clean C54-TiSi2(001), surface Ti atom (bonded to 7 Si, and to F and N of the adsorbate; 0.1 Å above the adsorbate-free surface's top heavy atom) beside reacted NF3 (split into N (on Si and Ti), F (on Si) and 2 × F (on Ti)), coverage 0.64 per nm² by r2SCAN ΔSCF on r2SCAN+rVV10 geometries (remark: its lab check passed, but had no case like this; the thin slab distorts; the surface is metastable, as it has a lower form; its calibration, in a metal, may not carry over; other products may be lower) -> binding energy E_b of the titanium 2p3/2 level with respect to the Fermi energy after calibration to one experimental line 454.57 eV
clean TiN(100), surface Ti atom (bonded to 5 N, and to O of the adsorbate; level with the adsorbate-free surface's top heavy atom; one of 2 alike) beside intact adsorbed CO2, coverage 0.86 per nm² by RPBE ΔSCF on r2SCAN+rVV10 geometries (remark: its lab check passed, but had no case like this; its calibration, in a metal, may not carry over) -> binding energy E_b of the titanium 2p3/2 level with respect to the Fermi energy after calibration to one experimental line 455.01 eV